Computed values

| Compound | Space group | System | Method | Workfunction [eV] |
|---|---|---|---|---|
| AuNiSn3(001) | P2_1/c | 8.4 Å thick | DFT-LDA | 4.39 |